{"compound": "copper(I) dicyanamide", "space_group": "#63", "method": "rVV10", "formation enthalpy [eV per atom]": 0.2}
{"compound": "Sc6Bi3Te2S", "space_group": "#12", "method": "PET-MAD-S 1.6 (machine-learned potential)", "formation enthalpy [eV per atom]": -1.2}
{"compound": "Cs6Sn2Bi5Sb", "space_group": "P1", "method": "PET-MAD-S 1.6 (machine-learned potential)", "formation enthalpy [eV per atom]": -0.5}
{"compound": "ScNiCu intermetallic", "space_group": "#107", "method": "DFT (r2SCAN)", "formation enthalpy [eV per atom]": -0.3}
{"compound": "Ti3Ir2NiGa3 intermetallic", "space_group": "#189", "method": "vdW-DF-cx", "remark": "doubtful: it includes the strain energy of another functional's geometry", "formation enthalpy [eV per atom]": -0.7}
{"compound": "gallium aluminum carbide (GaAl2C)", "space_group": "#194", "method": "MACE-MPA-0 (machine-learned potential)", "formation enthalpy [eV per atom]": 0.0}
{"compound": "calcium magnesium zinc nitride (CaMg2ZnN)", "space_group": "#123", "method": "DFT (r2SCAN)", "formation enthalpy [eV per atom]": -0.4}
{"compound": "Fe2S3N", "space_group": "#6", "method": "DFT (LDA)", "remark": "doubtful: it includes the strain energy of another functional's geometry", "formation enthalpy [eV per atom]": -0.5}
{"compound": "In2Ga2AlAs3Sb2", "space_group": "#8", "method": "MACE-MPA-0+D3(BJ) (machine-learned potential)", "formation enthalpy [eV per atom]": -0.2}
{"compound": "lanthanum orthovanadate", "space_group": "#125", "method": "DFT-PBEsol", "formation enthalpy [eV per atom]": -3.0}
{"compound": "Mg4YPt2 intermetallic", "space_group": "#136", "method": "r2SCAN+D3(BJ)-ATM", "remark": "doubtful: it includes the strain energy of another functional's geometry", "formation enthalpy [eV per atom]": -0.7}
{"compound": "Pb6S2SeTe3", "space_group": "C2/m", "method": "DFT (LDA)", "remark": "doubtful: it includes the strain energy of another functional's geometry", "formation enthalpy [eV per atom]": -0.5}
{"compound": "rubidium potassium copper arsenide (Rb2KCu3As2)", "space_group": "#166", "method": "DFT-PBEsol", "formation enthalpy [eV per atom]": -0.2}
{"compound": "PdPb2", "space_group": "I4/mcm", "method": "SG4", "remark": "doubtful: it includes the strain energy of another functional's geometry", "formation enthalpy [eV per atom]": -0.2}
{"compound": "MgBeSn2As4", "space_group": "I-4", "method": "PET-MAD-S 1.6 (machine-learned potential)", "formation enthalpy [eV per atom]": -0.3}
{"compound": "SrPd2Ga3", "space_group": "P6/mmm", "method": "DFT (r2SCAN)", "formation enthalpy [eV per atom]": -0.7}
{"compound": "stannous selenide", "space_group": "#11", "system": "freestanding sheet, number of layers: 1", "method": "DFT (r2SCAN)", "remark": "doubtful: it includes the strain energy of another functional's geometry", "formation enthalpy [eV per atom]": -0.4}
{"compound": "AuAgCuIn intermetallic", "space_group": "#156", "method": "hybrid DFT (HSE06)", "remark": "doubtful: it includes the strain energy of another functional's geometry", "formation enthalpy [eV per atom]": 0.0}
{"compound": "NaCu3ZrSe2S2", "space_group": "#35", "method": "SevenNet-l3i5 (machine-learned potential)", "formation enthalpy [eV per atom]": -0.8}
{"compound": "CuBi intermetallic", "space_group": "#51", "system": "freestanding sheet, number of layers: 1", "method": "rVV10", "formation enthalpy [eV per atom]": 0.2}
{"compound": "V4GaGeC2", "space_group": "P-6m2", "method": "DFT-PBEsol", "formation enthalpy [eV per atom]": -0.6}
{"compound": "ScHfRuCo intermetallic", "space_group": "#216", "method": "DFT-PBEsol", "formation enthalpy [eV per atom]": -0.5}
{"compound": "titanium cobalt nickel silicide (Ti4Co3NiSi4)", "space_group": "#6", "method": "PET-OMat-S (machine-learned potential)", "formation enthalpy [eV per atom]": -0.8}
{"compound": "Cs4Na4Tl4Bi3Sb", "space_group": "#160", "method": "PET-MAD-S 1.6 (machine-learned potential)", "formation enthalpy [eV per atom]": -0.4}